First-principles data

[r²SCAN+rVV10] GaZnAsS (R3m, #160), temperature: 300: phonon thermal conductivity along the c axis at room temperature from r2SCAN Boltzmann transport calculations = 18.80 W/(m K)
[DFT (r2SCAN)] Tl2Ca2Pb2Mg3Ge4S16 (I-42d), temperature: 300: phonon thermal conductivity along the c axis at room temperature from r2SCAN Boltzmann transport calculations = 0.45 W/(m K)